Simulation summary

r²SCAN gives ZnLa (Pnma) a plasma frequency ω_p of 3.02 eV, a root-mean-square Fermi velocity of 3.86 ×10⁵ m/s, a ρ_0λ product of 22.4 ×10⁻¹⁶ Ω m², a smallest intraband plasma frequency of 2.97 eV, a maximum plasma frequency of 3.04 eV and a figure of merit ρλ along the optimal transport axis of 21.8 ×10⁻¹⁶ Ω m².